DFT results

crystal, space group, system, functional, remark, result
cubic SnSO, "P2₁3, No. 198", -, TPSS, -, strong-absorption edge at α = 10 × 10⁴ cm⁻¹ 1.955 eV; reflectivity R(λ = 589 nm) 29.82 %; n(589 nm) 3.313; n(193 nm) 2.508; optical constant k at λ = 193 nm 1.853
Ti7Ni6, R-3m, "(10-11) surface, 8.2 Å film", HSE06, doubtful: it includes the strain energy of another functional's geometry, specific surface energy 2.35 J/m2
hexagonal YSeF, "P6₃/mmc, No. 194", "(112̄0) surface, slab thickness = 5.9 Å", HSE06, -, theoretical minimum vertical band gap 3.141 eV
orthorhombic Rh₄ScLa₂Ge₃, "C222, No. 21", "Ge-site As (5-fold site), 1 of 9 replaced", optB88-vdW, -, density of electronic states g(E) within roughly 0.4 eV on either side of the Fermi level 0.636 states/eV per atom
Zr4RuPt3Ge4, Pm, -, PET-OMat-S (machine-learned potential), -, v_t (polycrystal) 2.610 km s⁻¹; Debye temperature from elastic constants 336.0 K
rhombohedral Ti₃CoCu₂S₈, "R3̄m, No. 166", -, r2SCAN, -, cell length a 6.969 Å; lattice parameter c 17.22 Å
rhombohedral SnHf₆C, "R3̄, No. 148", "(112̄0) surface, slab thickness = 8.5 Å", r2SCAN, -, E_vac − E_F 3.64 eV
Y5ScNi2Zn4, C2/m, -, r2SCAN, -, mean atomic volume 20.7 Å³ per atom
hexagonal Al₂Pd₄YCa, "P6̄m2, No. 187", "(112̄0) surface, slab thickness = 10.8 Å", PBEsol, -, E_vac − E_F 3.88 eV
Sn4S5Te3, P3m1, "neutral S interstitial, 36-atom cell, from the pure elements", HSE06+D3(BJ), doubtful: it includes the strain energy of another functional's geometry, formation energy E_f 0.01 eV
In3GaPSb3, R3m, "neutral Ga interstitial, 32-atom cell, from the pure elements", r2SCAN, -, formation energy E_f 1.74 eV
wurtzite InAs, P63mc, "Si substituting for As, 6.25% Si", LDA, doubtful, total magnetization of the cell 0.000 Bohr magnetons; maximum atom-resolved spin moment 0.000 Bohr magnetons